{"formula": "Hf2O(010)", "sg": "#58", "case": "t_film = 8.5 Å", "xc": "N12-SX", "work function [eV]": 3.69}
{"formula": "Pt5Zn4Ga(101)", "sg": "#123", "case": "t_film = 8.4 Å", "xc": "vdW-DF2", "work function [eV]": 5.19}
{"formula": "Y3AsS2(100)", "sg": "#71", "case": "t_film = 5.9 Å", "xc": "mBEEF", "work function [eV]": 2.89}
{"formula": "WRu2Zn(110)", "sg": "#123", "case": "t_film = 4.3 Å", "xc": "r2SCAN+D3(BJ)-ATM", "work function [eV]": 4.84}
{"formula": "Ca4S3(10-11)", "sg": "#166", "case": "t_film = 10.2 Å", "xc": "DFT (LDA)", "work function [eV]": 3.74}
{"formula": "Pd5Cu4(101)", "sg": "#139", "case": "t_film = 6.7 Å", "xc": "SOGGA", "work function [eV]": 4.93}
{"formula": "SrIrNiZn(11-20)", "sg": "#160", "case": "t_film = 6.3 Å", "xc": "DFT-HSE06", "work function [eV]": 3.53}
{"formula": "PtSi2", "sg": "Pnnm", "case": "(010) surface, 12.0 Å film", "xc": "DFT-PBEsol", "work function [eV]": 4.71}
{"formula": "CaPt2GaSi(100)", "sg": "#129", "case": "t_film = 6.2 Å", "xc": "DFT-HSE06", "remark": "doubtful", "work function [eV]": 3.97}
{"formula": "TiIrO4", "case": "film, in (110) orientation,, ~9 Å thick ({100} of the parent tetragonal lattice), outermost O replaced by Se", "xc": "DFT-HSE06", "work function [eV]": 5.50}
{"formula": "CuO2Br", "case": "film, in (11-20) orientation,, roughly 9 angstroms thick, using the ordered phase's crystallographic axes, outermost copper atoms replaced by silver", "xc": "DFT-PBEsol", "work function [eV]": 5.46}
{"formula": "L12 MnPt3(311)", "sg": "#221", "case": "t_film = 3.5 Å", "xc": "DFT-HSE06", "work function [eV]": 4.81}
{"formula": "CaNi2Ga2(100)", "sg": "#129", "case": "t_film = 8.2 Å", "xc": "mBEEF", "work function [eV]": 3.98}
{"formula": "SrCaAg(010)", "sg": "#12", "case": "t_film = 8.7 Å", "xc": "r2SCAN+D3(BJ)", "work function [eV]": 2.81}
{"formula": "Ti2ZnGe3(010)", "sg": "#38", "case": "t_film = 7.3 Å", "xc": "AM05", "remark": "doubtful: the cells may differ in a second way, such as a distortion that only some of them made, so their differences needn't come from the stated change", "work function [eV]": 3.39}
{"formula": "Co2NiCu2(10-11)", "sg": "#166", "case": "t_film = 4.3 Å", "xc": "vdW-DF2", "work function [eV]": 4.49}
{"formula": "ScRuNiSi2(100)", "sg": "#119", "case": "t_film = 5.8 Å", "xc": "DFT-PBEsol", "work function [eV]": 4.55}
{"formula": "CaCo2SiP(100)", "sg": "#107", "case": "t_film = 5.7 Å", "xc": "DFT-HSE06", "work function [eV]": 3.91}
{"formula": "Z phase (TaCrN)", "case": "(100) slab, t_film = 12.0 Å", "xc": "DFT-r2SCAN", "work function [eV]": 4.26}
{"formula": "Pd2NiTe2", "sg": "Ibam", "case": "(110) surface, 10.9 Å film", "xc": "HISS", "work function [eV]": 4.80}
{"formula": "Bi3Se3O(0001)", "sg": "#176", "case": "t_film = 9.0 Å", "xc": "GAM", "work function [eV]": 3.90}
{"formula": "SrAgIn(10-10)", "sg": "#189", "case": "t_film = 6.7 Å", "xc": "EV93", "work function [eV]": 2.22}
{"formula": "B11 TiAg", "sg": "P4/nmm", "case": "(101) surface, 5.4 Å film", "xc": "DFT-r2SCAN", "work function [eV]": 3.88}
{"formula": "KSrBi(10-10)", "sg": "#194", "case": "t_film = 20.4 Å", "xc": "DFT-PBEsol", "work function [eV]": 3.65}